Formula  Case  Theory  Remark  log10 of the forward rate coefficient in s⁻¹ at 200 °C  log10 of the forward rate coefficient in s⁻¹ at 300 °C  log10 of the forward rate coefficient in s⁻¹ at 400 °C  log10 of the reverse reaction rate per site in s⁻¹ at unit coverages and 300 °C
decomposition of adsorbed star-like C4 to adsorbed CCC and an adsorbed C atom over Ru(10-15)  star-C4: three bare carbon atoms around a fourth  harmonic transition-state theory on r2SCAN+rVV10//rev-vdW-DF2  the same calculation in rev-vdW-DF2 missed its lab check on barriers  9.5  10.1  10.6  -1.1